Mo4AlSnC2 [P-6m2, No. 187] was studied in r2SCAN, where its volume equals 14.0 Å³/atom.